When RbSr4(BO3)3 in #40 is calculated with r2SCAN shifted to the HSE06 gap, the refractive index at long wavelengths is 1.70, the electronic permittivity is 2.90, the refractive index at 589 nm is 1.72, the birefringence at long wavelengths is 0.025, the birefringence at 589 nm is 0.027 and the Abbe number is 63.
We ran r2SCAN+rVV10 on SbP in C2/m and found that its elastic constant (C11) is 57.9 GPa, its elastic constant (C12) is -5.8 GPa, its elastic constant (C13) is 14.5 GPa, its elastic constant (C22) is 168 GPa, its elastic constant (C23) is 5.8 GPa and its elastic constant (C33) is 83.8 GPa.